Calculated properties

1. orthorhombic Ir₃RuO₈ in Immm, +3% uniaxial strain along [100], other dimensions held: HSE06 density of states N(E) averaged over approximately EF ± 0.4 eV 0.347 states/eV per atom, energy difference ΔE with respect to the unstrained lattice 19.18 meV/atom, σ (uniaxial, tension positive) 19.36 GPa
2. Hf2ZrScNb4 in Cmm2, Cmm2 order with 67% unlike pairs: r2SCAN computed energy gap 0.00 eV